Calculated properties

* (102)-oriented MnFe surface (Pmma): r2SCAN meta-GGA WF 4.28 eV
* Nb3Mo7 (C2/m), (11-1) surface: r2SCAN+rVV10 WF 3.96 eV
* GdBiTe3 (R3m): r2SCAN+rVV10 lowest zone-centre optical mode frequency 37 1/cm
* CdIn2GeN4 (Pmn21): HSE06 hybrid DFT calculated E_gap 1.44 eV
* Mg2TaN3 (C2/m), neutral N vacancy, nitrogen-rich environment: r2SCAN meta-GGA energy of formation 3.62 eV
* Mg3Al2Se6 (R-3m), neutral Mg vacancy: r2SCAN+rVV10 vacancy-induced change in total magnetic moment 0.81 μ_B
* PbTi2O6 (C2/m): HSE06 with spin-orbit coupling calculated E_gap 2.25 eV
* α-Fe2O3 (R-3c), ion: Cu, by: interstitial, directions: 1: a learned potential (on structures that it relaxed and DFT didn't) copper interstitial migration energy along the most favorable pathway (machine-learning potential) 1.739 eV